Computed values

Calculations on IrRu in P3m1, No. 156 with r2SCAN meta-GGA yield an intrinsic resistivity at 300 K of 8.7 μΩ-cm.
Calculations on MoGeSi in C2/m, No. 12 with r2SCAN meta-GGA yield an intrinsic resistivity at 300 K of 19.1 μΩ-cm.
With r2SCAN meta-GGA, we obtain for AuPdYMg in F-43m, No. 216 (remark: doubtful: two programs disagree under PBEsol) an intrinsic resistivity at 300 K of 22.1 μΩ-cm.
Calculations on PtMgLaGe$_2$ in I-4m2, No. 119 with DFT (PBEsol) yield an intrinsic resistivity at 300 K of 19.9 μΩ-cm.